Computed values

Within PET-OMat-S (machine-learned potential), Al2B5N6P (space group R3m) ((0001) biaxial strain, ε = -1.5%) is found to have a strain energy Es of 6.468 meV/atom and an average in-plane normal stress (+ tensile, − compressive) of -8.631 GPa. Within PBEsol, Ca3WO6 (space group P21/c) ((100) biaxial strain, ε = +2.4%) is found to have a strain energy Es of 10.57 meV/atom and an average in-plane normal stress (+ tensile, − compressive) of 5.411 GPa. Within SevenNet-0 (machine-learned potential), Zn2SeTe (space group R3m) ((0001) biaxial strain, ε = +3%) is found to have a strain energy Es of 12.07 meV/atom and an average in-plane normal stress (+ tensile, − compressive) of 2.368 GPa. Within r2SCAN+rVV10, PbSnSSe (space group P2/m) (uniaxial [100] strain of -1.5%) is found to have a strain energy Es of 0.893 meV/atom and a σ (uniaxial, tension positive) of -0.749 GPa.